Computed values

Q: What does HSE give for the complex formed by a substitutional Sn impurity and a substitutional Be impurity (Sn_C–Be_C) in diamond (C) (charge +1, spin 1/2, about Cs symmetry, nucleus: Sn with 6 C at 1.97 to 2.28 Å and 1 Be at 2.08 Å, part of the defect, 2.0 Å from the atom with the most spin) (remark: the isotropic part lacks core polarization)?
A: The smallest-magnitude principal value of the ¹¹⁹Sn hyperfine tensor is 649 MHz, the principal ¹¹⁹Sn hyperfine coupling constant of intermediate magnitude is 868 MHz and the largest-magnitude principal value of the ¹¹⁹Sn hyperfine tensor is 913 MHz.

Q: What does r²SCAN give for Al on Ge's site next to N on O's site in rutile GeO2 (space group P42/mnm) (charge +4, C1 symmetry, local vibrational mode: the 3rd highest of 4 found about its light atoms, mainly a stretch of O-Al) (remark: its lab check passed, but had no case like this; the defect has a further local mode, which wasn't calculated; further local modes may be missing)?
A: The vibrational frequency in the harmonic approximation is 961 cm^-1 and the ω_harm (¹⁶O→¹⁸O, one O at 1.70 Å from defect Al) is 933 cm^-1.

Task: estimate the RPBE//rev-vdW-DF2 result for the reaction Ru(cymene)(chd)* → Ru(cymene)* + chd* on Ru(10-11) (chd: 1,3-cyclohexadiene, cymene: p-cymene) (remark: the path may rise further; only an estimate, as no saddle converged; the reactant is unbound in this method, so this means little).
Answer: E_TS − E_IS, with the adsorbed reactant as initial state 1.08 eV

Task: estimate the r2SCAN-D4//ωB97X-D3(BJ) result for the gas-phase dissociation Ru(vtms)(CO)3 → Ru(vtms)(CO)2 + CO (vtms: vinyltrimethylsilane) (remark: not checked against measurements).
Answer: energy required to break the bond at T = 0 K 1.58 eV

Task: estimate the r²SCAN result for the N-N pair (interstitial N) in Rh (space group Fm-3m) (108-site supercell, 4.66 Å apart, sharing no host neighbours, each N beside 6 Rh).
Answer: excess relaxation volume of the pair over the two separated defects combined -0.1 Å³, maximum displacement d_max of the host atoms 0.11 angstrom, partial charge on nitrogen from Bader analysis -0.88 e and closest N-Rh contact 1.99 angstrom

Q: What does rev-vdW-DF2 on r2SCAN+rVV10 geometries give for the reaction La-O + HBr → La-Br + H-O of one molecule with one La-O bond in LaAlO₃ (amorphous) (attack at La in 7-fold O coordination, breaking a typical 2.67 Å bond to O, which has 1 Al and 3 La nearest neighbors and bond angles of 100°, 102° and 103° with that bond) (remark: the same calculation in r2SCAN+rVV10 missed its lab check on reaction energies; a learned potential made the glass; other bonds change too; the search is unsure in glasses with a metal; the molecule falls apart with no barrier; includes a lasting rearrangement of the glass)?
A: The reaction energy relative to the gas-phase molecule and the pristine glass (negative = exothermic) is 0.39 eV.

Q: What does RPBE//r2SCAN+rVV10 give for the reaction SiH4 → SiH3* + H* (dissociative adsorption) on pristine Ta(110) surface (1.23 nm² slab cell) (remark: not checked against measurements)?
A: The energy change from the separated reactants to the product, at the best site located is -2.26 eV.

Task: estimate the r²SCAN result for an O atom (bonded to 3 In and 1 Ga; 2.74 Å from the defect) at an O vacancy holding two H (charge +2; as one H on metal and a hydroxyl; the missing O was bonded to 2 Ga and 1 Zn; nearest metals Ga at 1.8 Å, Zn at 1.9 Å, Ga at 2.8 Å, Ga at 3.2 Å and In at 3.5 Å) in amorphous 10:1:1 indium-gallium-zinc oxide (remark: not checked against measurements; a learned potential made the glass; without the cell's charged background, about 0.2 eV higher per unit of positive charge; with the core hole its sign may differ).
Answer: O 1s XPS binding energy shift (initial-state approximation) referenced to the mean of all O sites in the defect-free film 0.39 eV and initial-state contribution to the O 1s binding energy shift, referenced to the same atom with no defect present 0.01 eV

Q: What does r2SCAN on r2SCAN+rVV10 geometries give for one Kr atom in Zr₂Al₂O₇ (amorphous) (lowest-energy site in one cell, centered 2.4 Å from the nearest atom of the pristine glass, shortest contact Kr–O 2.73 Å) (remark: not checked against measurements; a learned potential made the glass; bonds of the glass change)?
A: The solution energy E_sol (gas-phase reference, negative = bound) is 2.06 eV.

Q: What does r2SCAN+rVV10 give for a single Nb adatom on monolayer h-BN (remark: this method missed its lab check on barriers; the search for paths was incomplete)?
A: The hopping barrier along the easiest diffusion direction is 0.360 eV.

Q: What does r²SCAN give for the complex formed by a C self-interstitial and P substituting for C (Cᵢ–P_C) in 4H-SiC (quasi-cubic (k) C site, total magnetic moment 0 μB for q = +3 and 1 μB for q = +2, metastable configuration for q = +3) (remark: it has rearranged away from the named sites; the pair isn't bound at some charges; the carrier changes its orbital on the way; one vibration describes it poorly; one charge would lose its carrier to a band; from an extrapolated curve; such barriers missed their lab check, and real ones can be far lower)?
A: The classical e⁻ capture barrier (CCD curve crossing, q_initial = +3) is 2.30 eV.

Task: estimate the GGA-PBEsol result for polar orthorhombic (Pca21) ZrO2 with Ce on 12.5% of the cation sites ((001) film at 0% biaxial strain, one quasi-random Zr28Ce4O64 cell, uniform polarization reversal with the polar and spacer layers swapping roles) (remark: not checked against measurements).
Answer: polarization reversal barrier 23.5 meV per formula unit, end-point energy difference of the switching path (final minus initial) at fixed dopant arrangement 4.8 meV per formula unit and switched charge density along c divided by two (P_s) 47.6 μC/cm²

Q: What does B3LYP-D4/C-PCM give for the second transition state in the aqueous cleavage of the Si-Si bond of SiH2-SiH2 in the ring SiH2(SiH2)4 (a cluster model of amorphous silicon) by water (3 further explicit waters, in pure water, direct path with no adduct; at this point: 2 H transfers)?
A: The length of the Si–Si bond to the leaving group is 3.920 angstrom and the modulus of the imaginary frequency ω_i is 1032 cm^-1.

Q: What does HSE give for the complex formed by an O vacancy and Mg substituting for Zr (V_O–Mg_Zr) in monoclinic ZrO₂ (space group #14) (charge -1, spin 1/2, on the O site with 3 Zr at a mean 2.09 Å, about C1 symmetry, nucleus: O with 4 Zr at 2.12 to 2.27 Å, 4.95 Å from the atom with the most spin)?
A: The ¹⁷O A-tensor eigenvalue of smallest magnitude is -5.28 MHz, the intermediate-magnitude principal value of the ¹⁷O hyperfine tensor is -5.43 MHz, the principal component of A(¹⁷O) with the largest absolute value is -8.73 MHz and the core correction A_1c to the ¹⁷O Fermi-contact hyperfine coupling is 0.54 MHz.

Q: What does ωB97X-D3(BJ) give for the gas-phase ligand exchange RuH(O)F3 + AlH3 → RuH2(O)F2 + AlH2F?
A: The r_Al–F (new bond in product 2) is 1.66 angstrom, the second-product Mayer bond order for the newly created Al–F bond is 1.08 and the partial atomic charge of aluminum in the second product (Hirshfeld method) is 0.61 e.

Q: What does r²SCAN give for an O atom (bonded to 4 Zn; 3.06 Å from the defect) at an O vacancy holding one H (charge -1; as H on metal; the missing O was bonded to 4 Zn; nearest metals Zn at 1.6 Å, Zn at 1.8 Å, Zn at 1.8 Å, Zn at 2.5 Å and Zn at 3.4 Å) in amorphous Ga-Zn oxide (Ga:Zn = 1:5) (remark: not checked against measurements; a learned potential made the glass; metals trap two of the electrons, and in HSE06 such forms are almost never as stable as charge +1; without the cell's charged background, about 0.2 eV higher per unit of positive charge; with the core hole its sign may differ)?
A: The O 1s XPS binding energy shift (initial-state approximation) referenced to the mean of all O sites in the defect-free film is 0.24 eV and the initial-state contribution to the O 1s binding energy shift, referenced to the same atom with no defect present is -0.03 eV.